DFT results

[HSE06 hybrid DFT] diamond cubic Si (space group Fd-3m), Mn interstitial (Mn_i), in its lowest form at each charge: formation energy relative to the unstrained crystal at -1.5% hydrostatic volume strain, charge +1, Fermi energy at the valence band edge = 68 meV, formation energy relative to the unstrained crystal at +1.5% hydrostatic volume strain, charge +1, Fermi energy at the valence band edge = -65 meV, strain-induced change in formation energy of the defect in charge state +1 with the Fermi level at the valence band maximum, most favourable orientation, (001) biaxial strain of -2% = 183 meV, strain-induced change in formation energy of the defect in charge state +1 with the Fermi level at the valence band maximum, most favourable orientation, (001) biaxial strain of +2% = 23 meV, change in defect formation energy at -1% strain under uniaxial stress along [110] for charge state +1, most favorable orientation, Fermi level at the VBM = 93 meV, change in defect formation energy at +1% strain under uniaxial stress along [110] for charge state +1, most favorable orientation, Fermi level at the VBM = 8 meV
[HSE06 hybrid DFT] wurtzite AlN, pair made of substitutional C on the N site and substitutional Ge on the Al site (C_N–Ge_Al), in its lowest form at each charge (remark: not checked against measurements): formation energy relative to the unstrained crystal at -1.5% hydrostatic volume strain, charge -2, Fermi energy at the valence band edge = 242 meV, formation energy relative to the unstrained crystal at +1.5% hydrostatic volume strain, charge -2, Fermi energy at the valence band edge = -245 meV, ΔE_form (-2% biaxial strain, (001) plane, q = -2, EF at VBM) = 619 meV, ΔE_form (+2% biaxial strain, (001) plane, q = -2, EF at VBM) = -690 meV, change in defect formation energy at -1% strain under uniaxial stress along [100] for charge state -2, most favorable orientation, Fermi level at the VBM = 114 meV, change in defect formation energy at +1% strain under uniaxial stress along [100] for charge state -2, most favorable orientation, Fermi level at the VBM = -142 meV